Computed values

HSE03+SOC run on monoclinic Br₂CsFSn (space group #11) finished: theoretical direct band gap = 3.433 eV